{"compound": "Ti2NbN3", "space_group": "I4/mmm", "system": "Bi atom occupying a Nb lattice site (Bi_Nb), 1/5 substitution", "method": "r²SCAN", "DOS near EF (about ±0.4 eV) [states/eV per atom]": 0.431}
{"compound": "ordered Hf0.5Ti0.5SeTe", "space_group": "P2/m", "method": "PBE+D3(BJ)", "DOS near EF (about ±0.4 eV) [states/eV per atom]": 0.333}
{"compound": "ordered HfTa1.5Nb0.5C3", "space_group": "P2/m", "system": "Pb atom occupying a Ta lattice site (Pb_Ta) (site 1 of 2), 1/6 substitution", "method": "PBEsol", "DOS near EF (about ±0.4 eV) [states/eV per atom]": 0.273}
{"compound": "Hf3WO8", "space_group": "Cmmm", "method": "PBE", "remark": "doubtful", "DOS near EF (about ±0.4 eV) [states/eV per atom]": 0.520}
{"compound": "Si2CGe", "space_group": "P3m1", "system": "P substituting for Ge, 25% P", "method": "LAK", "DOS near EF (about ±0.4 eV) [states/eV per atom]": 0.215}
{"compound": "AlIn3", "space_group": "Pm-3m", "method": "TPSS", "DOS near EF (about ±0.4 eV) [states/eV per atom]": 0.471}
{"compound": "NiCu2Al3", "space_group": "P2/m", "system": "Li atom occupying a Ni lattice site (Li_Ni), 1/4 substitution", "method": "PBE", "DOS near EF (about ±0.4 eV) [states/eV per atom]": 0.225}
{"compound": "GaAlNAs", "space_group": "P3m1", "system": "Mg atom occupying a Ga lattice site (Mg_Ga) (3-fold site), dopant: Mg, 25%", "method": "r2SCAN+D3(BJ)", "remark": "doubtful", "DOS near EF (about ±0.4 eV) [states/eV per atom]": 0.159}
{"compound": "NbTiO4", "space_group": "Cm", "method": "PBEsol", "remark": "doubtful", "DOS near EF (about ±0.4 eV) [states/eV per atom]": 0.372}
{"compound": "Fe2CoNiB4", "space_group": "Pm", "method": "PBE", "DOS near EF (about ±0.4 eV) [states/eV per atom]": 0.555, "spin polarization P close to the Fermi level [%]": -40.92, "maximum local spin moment [μB]": 0.747}
{"compound": "vanadium aluminum carbide MAX phase", "space_group": "P63/mmc", "method": "PBE", "DOS near EF (about ±0.4 eV) [states/eV per atom]": 0.574}
{"compound": "InGaNAs", "space_group": "R3m", "system": "neutral Ga-on-In antisite defect (Ga_In), 28-site supercell", "method": "PBE", "DOS near EF (about ±0.4 eV) [states/eV per atom]": 0.101}